Computed values

Task: estimate the DFT-PBEsol result for monoclinic Ge3SnSiC3 (space group Cm).
Answer: energy of mixing from Ge3Si2C3 and Ge3Sn2C3 in the Fmm2 structure -9.283 meV/atom